PBEsol on HSE06 geometries run on wurtzite GaN in P63mc, In on Ga's site next to Li on Ga's site, charge 0, spin 1, about C1 symmetry, nucleus: Ga with 4 N at 1.93 to 1.95 Å, 3.32 Å from the atom with the most spin (remark: the isotropic part lacks core polarization) finished: ⁶⁹Ga isotropic hyperfine coupling = -34.4 MHz, b(⁶⁹Ga) (axial hf term, A∥ = a + 2b) = -1.04 MHz